Calculated properties

amorphous Si22.8Ba13.2Al4O50.4N9.6 by r2SCAN+rVV10 (remark: a learned potential made the glass; this method failed its lab check; its conductivities tend to be low) -> 100 K thermal conductivity by the Allen-Feldman (AF) method 0.309 W/(m K), 150 K thermal conductivity by the Allen-Feldman (AF) method 0.408 W/(m K), 200 K thermal conductivity by the Allen-Feldman (AF) method 0.477 W/(m K), 250 K thermal conductivity by the Allen-Feldman (AF) method 0.527 W/(m K), 400 K thermal conductivity by the Allen-Feldman (AF) method 0.616 W/(m K), 500 K thermal conductivity by the Allen-Feldman (AF) method 0.648 W/(m K)
amorphous Ni82P13Al5 by DFT (r2SCAN) (remark: a learned potential made the glass) -> density (d) 8.185 g/cc, mean coordination number ⟨r⟩ 11.977, mean bond distance 2.467 Å, formation energy -0.194 eV per atom
amorphous tantalum aluminum oxide (Ta0.73Al0.27O2.23) by r2SCAN with HSE06's shift (remark: a learned potential made the glass) -> computed optical band gap (Tauc) 4.754 eV, refractive index (633 nm) 1.991
amorphous Li3PS4 by r2SCAN+rVV10 (remark: a learned potential made the glass; this method failed its lab check; its conductivities tend to be low) -> 600 K thermal conductivity by the Allen-Feldman (AF) method 0.439 W/(m K)
amorphous Si69Ba25Al6 oxide by DFT (r2SCAN) (remark: a learned potential made the glass) -> static dielectric constant 7.159
amorphous silicon potassium boron oxide (Si0.54K0.3B0.16O1.47) by r2SCAN+rVV10 (remark: a learned potential made the glass) -> vL 3.99 km/s, transverse sound velocity 2.34 km/s
amorphous Te-Ge-Sb (17 at.% Ge and 8 at.% Sb, balance Te) by r2SCAN+rVV10 (remark: a learned potential made the glass; this method failed its lab check; its conductivities tend to be low) -> κ at 300 K in the Allen-Feldman model 0.139 W/(m K), Dth at 300 K 0.120 mm²/s
amorphous Se-As-S (39 at.% As and 19 at.% S, balance Se) by r2SCAN+rVV10 (remark: a learned potential made the glass) -> mean Born effective charge of arsenic 1.82 e, mean Born effective charge of sulfur -1.38 e, mean Born effective charge of selenium -1.07 e